Simulation summary

1. glassy InGaZnO4, O atom (neighbours Ga at 1.83 Å (which has 4 O), Ga at 1.85 Å (3 O), Zn at 2.09 Å (5 O); 3.67 Å from the defect) at an O vacancy (charge +1; the missing O was bonded to 1 In and 3 Ga; nearest metals Ga at 2.0 Å, Ga at 2.3 Å, Ga at 2.4 Å, In at 2.5 Å and Ga at 3.7 Å): r²SCAN (remark: not checked against measurements; a learned potential made the glass; it may ionize in a larger cell; this form is never the stable one in HSE06) isotropic ¹⁷O hyperfine coupling -53.3 MHz, principal ¹⁷O hyperfine value (smallest in size) -44.9 MHz, principal ¹⁷O hyperfine value (middle in size) -45.2 MHz, principal ¹⁷O hyperfine value (largest in size) -70.0 MHz